Simulation summary

DFT-PBE gives NbWMo2Te8 (P-6m2) (remark: doubtful: it includes the strain energy of another functional's geometry) a ΔH_mix relative to WMoTe4 (P-6m2) and NbMoTe4 (P-6m2) of 1.792 meV atom⁻¹.